According to r2SCAN, orthorhombic Al$_4$GaP$_4$As (Imm2) has a volume of 21 Å^3/atom.

At the PBEsol level, Ca2PtO4 (Pbam) (remark: doubtful) shows a harmonic mean of the directional hole effective masses of 2.010 m_0.